[HSE06 on r²SCAN geometries] amorphous InGaZnO4 generated with a cooling rate of 270 K/ps, O atom (bonded to 4 Zn; 3.09 Å from the defect) at an O vacancy holding one H (charge +1; as H on metal; the missing O was bonded to 1 In and 2 Zn; nearest metals Zn at 1.8 Å, In at 2.2 Å, Zn at 2.3 Å, In at 2.8 Å and Ga at 3.1 Å) (remark: such values missed their lab check; a learned potential made the glass; includes a lasting rearrangement of the glass): ¹⁷O NMR quadrupolar coupling parameter C_Q = 4.21 MHz